Q: What does r2SCAN give for SrLaO2Br [Cmcm, no. 63]?
A: The cell volume per atom is 22.9 A^3/atom.

Q: What does Boltzmann equation in r²SCAN, with Zn's mass set to 112.4 give for Mg2ZnS3 [Cmc21, no. 36] (temperature: 300, grain: 20, mass of: Zn, mass: 112.4)?
A: The orientationally averaged lattice thermal conductivity κ_lat with boundary scattering in 20 nm grains and the mass of one element changed (r²SCAN-BTE, T = 300 K) is 2.62 W/(m K).

Q: What does r²SCAN with the gap of HSE06, with independent particles give for PdSnS [P213]?
A: The 248 nm k value of the film is 2.13 and the film refractive index at 248 nm is 1.76.

Q: What does Boltzmann equation in r²SCAN, with Gd's mass set to 88.9 give for Gd3InO6 [R-3, no. 148] (temperature: 300, mass of: Gd, mass: 88.9)?
A: The mean phonon Γ/ω at 300 K (r2SCAN BTE, atomic mass of one species altered) is 1.62 %, the wave-like tunneling fraction of the lattice thermal conductivity at 300 K from the Boltzmann transport equation in r2SCAN with the mass of one element altered is 4.97 %, the four-phonon scattering fraction for heat-carrying modes at 300 K from the Boltzmann transport equation with r2SCAN and an altered atomic mass for one element is 2.7 % and the mean free path Λ_50 at which the normalized cumulative κ_lat reaches 0.5 (r²SCAN BTE, one element's mass modified, T = 300 K) is 89.3 nm.

Task: estimate the phonons alone in r²SCAN, at 300 K result for V3B4 [Immm, no. 71].
Answer: conduction-electron mean free path at 300 K calculated with r2SCAN plus any correction for spin-orbit interaction 9.8 nm and electron-phonon resistivity ρ_e-ph at T = 300 K 10.17 μΩ-cm

Task: estimate the Meep, on r²SCAN with the gap of HSE06 result for BiMoAsO6 [C2].
Answer: extinction ratio of the wire-grid polarizer at 248 nm 12.3 dB and WGP transmittance T at λ = 248 nm 65 %

Task: estimate the the Boltzmann equation for a metal (r²SCAN, scaled by Ziman's formula, with PBEsol's spin-orbit correction) result for Hf3C2N [Immm, no. 71] (spin-orbit: if heavy).
Answer: phonon contribution to the electrical resistivity at 77 K (Ziman formula) 1.07 μΩ-cm

Q: What does r2SCAN give for ordered Mg1.5Zn0.5Ni [Fd-3m, no. 227]?
A: The D_calc is 4.57 g cm⁻³, the ΔE vs. competing phases is -1 meV/atom, the cohesive energy per atom is 2.84 eV atom⁻¹ and the electronic density of states at the Fermi level N(E_F) is 0.62 per eV per atom.

Q: What does Slack's formula on r²SCAN+rVV10's elastic constants give for CuMg2InS4 [Pmn21, no. 31]?
A: The lattice thermal conductivity estimated with the Slack equation at 300 K is 1.2 W/(m K).

Task: estimate the Boltzmann equation in r²SCAN+rVV10 result for Cd3ZnS4 [P-43m].
Answer: wave-like tunneling fraction of the lattice thermal conductivity at 300 K from the Boltzmann transport equation with r2SCAN 2.14 %, κ_ph anisotropy ratio (max/min, 300 K, r2SCAN-BTE) 1.00, worst-direction phonon thermal conductivity k_ph at 300 K (Boltzmann transport, r2SCAN) 9.38 W/(m K), r2SCAN BTE mode-averaged phonon linewidth normalized by frequency at 300 K 0.85 % and direction-averaged lattice thermal conductivity κ_L at 300 K from dispersion-corrected r2SCAN 9.38 W/(m K)

Task: estimate the r²SCAN+U result for ScV2O6 [P21/c, no. 14].
Answer: cell volume per atom 10.3 A^3/atom

Task: estimate the r2SCAN result for Zr3Ga2N [P4132].
Answer: D_calc 7.20 g cm⁻³, ΔE vs. competing phases 135 meV/atom, cohesive energy per atom 5.59 eV atom⁻¹ and electronic density of states at the Fermi level N(E_F) 0.51 per eV per atom

Task: estimate the linear response in r²SCAN result for CoGa3 [P42/mnm].
Answer: electron-phonon coupling constant λ 0.43

Task: estimate the r²SCAN+rVV10 result for NbTe4Br [C2/c, no. 15].
Answer: bulk modulus K 24 GPa

Q: What does Meep, on r²SCAN give for Tb4IrAg [F-43m, no. 216]?
A: The dense L/S contrast of the mask is 94.8 % and the best focus (BF) difference between two pitches on the photomask is 10.2 nm.

Q: What does r2SCAN give for ordered Mg1.5Zn0.5Ag3 [P4mm, no. 99]?
A: The bulk modulus K is 81 GPa.